First-principles data

* Cd$_5$ZnS$_6$ [P31m, trigonal], nitrogen substituting for sulfur (N$_{S}$) (site 1 of 3), 1 of 18 replaced: DFT (r2SCAN) substitution energy 4.03 eV
* V$_4$Pd$_5$(001) surface [I4/mmm, tetragonal], 3.7 Å thick film: r2SCAN+SOC density of electronic states g(E) within roughly 0.2 eV on either side of the Fermi level 1.109 states/eV per atom
* LaSbP2 [Cm], Ba substituting for La, 1 in 9: r2SCAN+rVV10 substitution energy 1.76 eV
* La2Ni2Ga [C2/c], In substituting for Ga, 1 in 6: BEEF-vdW (remark: doubtful: it includes the strain energy of another functional's geometry) substitution energy 0.38 eV
* Ir$_2$S$_3$ [Pbcn, orthorhombic]: DFT (r2SCAN) computed band-gap energy 1.02 eV
* ordered Sn$_{0.75}$Ge$_{0.25}$O$_2$ [C222, orthorhombic], neutral tin-site vacancy (V$_{Sn}$) (site 1 of 2), supercell of 36 atoms: SCAN+rVV10 net spin magnetisation per cell 4 μB, largest on-site spin moment 0.683 μB
* MgCd$_4$Se$_2$Te$_3$(11$\bar{2}$0) surface [R3m, rhombohedral], 6.7 Å thick film: hybrid DFT (HSE06) specific surface energy 0.29 J m⁻²
* In$_2$Al$_2$N$_3$Sb [Pm, monoclinic], neutral indium-on-aluminum antisite defect (In$_{Al}$) (site 4 of 4), pure-element reservoirs, 32-atom supercell: DFT-PBEsol energy of formation 2.38 eV
* Ni$_2$CuIn$_2$, (11-20) film, thickness ≈ 8 Å, indices referred to the ordered cell: SOGGA E$_{vac}$ − E$_F$ 4.40 eV
* In$_4$Al$_2$P$_3$As$_3$ [Pmm2, orthorhombic], neutral arsenic-on-indium antisite defect (As$_{In}$) (site 3 of 4), pure-element reservoirs, 24-atom supercell: PET-OMat-S (machine-learned potential) energy of formation 1.47 eV
* RuRh2Al3 [P4/mmm], Pb substituting for Al (8-fold site), 1 in 12: DFT (r2SCAN) density of electronic states g(E) within roughly 0.4 eV on either side of the Fermi level 0.257 states/eV per atom
* Hf$_3$Zr$_2$S$_9$Se [P3m1, trigonal]: HSE06+D3(BJ) computed largest E$_g$ near the Fermi energy 1.154 eV, computed occupied-unoccupied gap 1.154 eV
* Sc5Sb2As2S [Imm2]: DFT (r2SCAN) computed band-gap energy 0.00 eV
* YBr$_3$ [R$\bar{3}$, rhombohedral]: HISS computed smallest direct gap 5.822 eV, m$_h$* (harmonic average over directions) 1.069 m0
* Ta$_2$NbCo$_9$(0001) surface [R$\bar{3}$m, rhombohedral], 12.3 Å thick film: DFT-PBEsol E$_{vac}$ − E$_F$ 4.99 eV
* Pt$_5$Zn$_2$Al(100) surface [Pbam, orthorhombic], 10.8 Å thick film: hybrid DFT (HSE06) E$_{vac}$ − E$_F$ 4.93 eV
* Ag$_2$In$_2$TeS$_3$ [C2, monoclinic]: PET-MAD-S 1.6 (machine-learned potential) volume per atom 26.6 Å3/atom
* HfTaCN(11$\bar{2}$0) surface [R$\bar{3}$m, rhombohedral], 7.9 Å thick film: DFT (r2SCAN) specific surface energy 3.17 J m⁻²
* Ti$_4$Ru [P$\bar{1}$, triclinic]: PET-MAD-S 1.6 (machine-learned potential) volume per atom 16.3 Å3/atom
* LaScNi$_4$ [F$\bar{4}$3m, cubic], neutral nickel-site vacancy (V$_{Ni}$), supercell of 24 atoms: DFT (r2SCAN) density of electronic states g(E) within roughly 0.4 eV on either side of the Fermi level 0.707 states/eV per atom
* Y$_2$Sb(100) surface [P4/nmm, tetragonal], 11.0 Å thick film: hybrid DFT (HSE06) (remark: doubtful: it includes the strain energy of another functional's geometry) specific surface energy 1.00 J m⁻²
* Ta3Nb4 [I4/mmm], (110) surface, 4.6 Å film: hybrid DFT (HSE06) (remark: doubtful: it includes the strain energy of another functional's geometry) specific surface energy 2.41 J m⁻²
* chalcopyrite CuAlS$_2$ [I$\bar{4}$2d, tetragonal]: DD-RSH-CAM computed largest E$_g$ near the Fermi energy 3.899 eV, computed occupied-unoccupied gap 3.899 eV; vs measured: band gap = 3.5 eV (chalcopyrite, direct)
* Sc$_3$Hf$_2$NbN$_6$(010) surface [C2/m, monoclinic], 4.7 Å thick film: DFT-PBEsol density of electronic states g(E) within roughly 0.2 eV on either side of the Fermi level 0.521 states/eV per atom